Calculated properties

diamond (C), S_C-V_C associate, most stable geometry for each charge state; DD-r²SCAN; transition level above valence band (-1/-2) 4.82 eV; pressure coefficient of the transition level's height above the valence band (-1/-2) 11 meV/GPa; pressure coefficient of the transition level's depth below the conduction band (-1/-2) -5 meV/GPa